Fe2CoNi (space group I-4m2) / PBE / density of states within about 0.2 eV of the Fermi level 0.785 states/eV per atom / mean Fermi velocity 3.018 10⁵ m/s / spin polarisation near the Fermi level -61.26 % / largest spin moment on one atom 2.747 μB
intermetallic AgPbSn (space group Fmmm, #69), (1 1 0)-oriented surface, 9.9 Å thick / r2SCAN (remark: doubtful) / density of states within about 0.2 eV of the Fermi level 0.426 states/eV per atom
platinum nickel germanide PtNiGe2 (space group P4mm, #99) / PBEsol / lattice constant a 3.396 Å / lattice constant c 4.991 Å / density 11.51 g/cm³ / mean distance to the nearest neighbour 2.443 Å / mean distance from Ge to its 10 nearest neighbours 2.684 Å
magnesium mercury zinc telluride MgHg3ZnTe5 (space group Imm2, #44), (1 0 0)-oriented surface, 6.8 Å thick / optB88-vdW / ionization potential 5.14 eV
intermetallic LaCeNi5Cu5 (space group Amm2, #38) / r2SCAN (remark: doubtful: it includes the strain energy of another functional's geometry) / formation energy -0.22 eV per atom
MgIn2 (space group C2/m), (010) surface, 8.7 Å film / r2SCAN+D3(BJ) / work function 4.04 eV
cesium calcium bromide CsCaBr3 (space group P63/mmc, #194), (10-10)-oriented surface, 13.4 Å thick / PBE0@PBE / ionization potential 7.34 eV
intermetallic MgAu2Al (space group P63/mmc, #194), (10-10)-oriented surface, 3.8 Å thick / r2SCAN+D3(BJ)-ATM (remark: doubtful: it includes the strain energy of another functional's geometry) / surface energy 1.52 J/m²